Computed values

## Co3Pd2 [I4/mmm], (110) surface, 5.5 Å film
MACE-MPA-0 (machine-learned potential) results
specific surface energy: 1.8 J/m2

## dhcp Co [P6<sub>3</sub>/mmc], (0001) surface plane, 9.9 Å film
LDA results
remark: doubtful: it includes the strain energy of another functional's geometry
specific surface energy: 2.7 J/m2
observed: Co (phase not stated): mean surface energy 2.282 J/m² (high temperature, printed temperature unit doubtful)

## orthorhombic CoPtGeSi [Pmn2<sub>1</sub>], (100) surface plane, 3.5 Å film
PW91 results
remark: doubtful: it includes the strain energy of another functional's geometry
specific surface energy: 1.3 J/m2

## trigonal CdZn<sub>3</sub>S<sub>2</sub>Se<sub>2</sub> [P3m1], (11-20) surface plane, 10.0 Å film
PBE results
specific surface energy: 0.2 J/m2

## trigonal Ga<sub>3</sub>PAsSb [P3m1], (11-20) surface plane, 4.1 Å film
PBEsol results
remark: doubtful: it includes the strain energy of another functional's geometry
specific surface energy: 0.5 J/m2

## trigonal AuAlSn<sub>2</sub> [P-3m1], (11-20) surface plane, 6.8 Å film
PBEsol results
specific surface energy: 0.7 J/m2

## orthorhombic LaNiSi<sub>2</sub> [Cmcm], (001) surface plane, 4.1 Å film
LDA results
remark: doubtful: it includes the strain energy of another functional's geometry
specific surface energy: 1.6 J/m2

## alpha-CsCl, (110) surface plane, 17.3 Å film
PET-OMAD-S (machine-learned potential) results
specific surface energy: 0.2 J/m2

## trigonal PtCu<sub>5</sub> [P-3m1], (10-10) surface plane, 9.1 Å film
r2SCAN results
remark: doubtful: it includes the strain energy of another functional's geometry
specific surface energy: 1.7 J/m2

## rhombohedral Pb<sub>2</sub>SSe [R-3m], (11-20) surface plane, 10.6 Å film
revPBE results
remark: doubtful: it includes the strain energy of another functional's geometry
specific surface energy: 0.3 J/m2

## orthorhombic TiVGe<sub>2</sub>Si<sub>2</sub> [F222], (110) surface plane, 8.4 Å film
PBEsol results
remark: doubtful: it includes the strain energy of another functional's geometry
specific surface energy: 2.2 J/m2

## tetragonal WGeSi [I4mm], (110) surface plane, 6.9 Å film
PBE results
remark: doubtful: it includes the strain energy of another functional's geometry
specific surface energy: 1.9 J/m2

## cubic Ru<sub>2</sub>FePb [Fm-3m], (110) surface plane, 4.4 Å film
r2SCAN results
remark: doubtful
specific surface energy: 1.3 J/m2

## rhombohedral AgAl [R-3m], (11-20) surface plane, 13.3 Å film
r²SCAN+SOC results
remark: doubtful: it includes the strain energy of another functional's geometry
specific surface energy: 1.0 J/m2

## hexagonal IrCu [P-6m2], (11-20) surface plane, 4.0 Å film
PBEsol results
specific surface energy: 2.6 J/m2

## Cr3GeN [P-421m], (100) surface, 10.6 Å film
PBEsol results
remark: doubtful: it includes the strain energy of another functional's geometry
specific surface energy: 2.4 J/m2

## monoclinic NiCu<sub>5</sub> [C2/m], (010) surface plane, 15.1 Å film
SevenNet-0 (machine-learned potential) results
specific surface energy: 1.5 J/m2

## monoclinic InGaAlP<sub>3</sub> [Cm], (010) surface plane, 8.0 Å film
PBE results
specific surface energy: 0.7 J/m2

## orthorhombic MgGeAs<sub>2</sub> [Pna2<sub>1</sub>], (010) surface plane, 12.6 Å film
PBEsol+D3 results
remark: doubtful: it includes the strain energy of another functional's geometry
specific surface energy: 0.7 J/m2

## Mg5CdO6 [C2/m], (100) surface, 9.2 Å film
MACE-MPA-0 (machine-learned potential) results
specific surface energy: 2.1 J/m2

## orthorhombic WRuO<sub>4</sub> [Cmmm], (100) surface plane, 10.1 Å film
RPBE results
remark: doubtful: it includes the strain energy of another functional's geometry
specific surface energy: 1.3 J/m2

## trigonal YSc<sub>2</sub>N<sub>3</sub> [P-3m1], (10-10) surface plane, 11.3 Å film
PW91 results
remark: doubtful: it includes the strain energy of another functional's geometry
specific surface energy: 3.1 J/m2

## orthorhombic Ir<sub>5</sub>CoAl<sub>6</sub> [Cmmm], (010) surface plane, 6.4 Å film
PBE results
specific surface energy: 1.9 J/m2

## RhAl3 [Pm-3m], (111) surface, 6.7 Å film
WC results
remark: doubtful: it includes the strain energy of another functional's geometry
specific surface energy: 0.9 J/m2